First-principles data

| Compound | Space group | System | Theory | Calculated smallest valence-to-conduction band gap at the same k-point [eV] |
|---|---|---|---|---|
| cubic PtTl2Cl6 | Fm-3m | (111) face, 11.2 Å film | HSE06 | 3.140 |
| orthorhombic Bi2MgBa2 | Cmc21 | (110) face, 19.2 Å film | HSEsol | 0.932 |
| tetragonal ordered Cd0.2Zn0.8Te | I-4 | (100) face, 4.9 Å film | HISS+SOC | 2.899 |
| anti-PbCl2-type Rb2Te | - | - | HSE12s+SOC | 2.331 |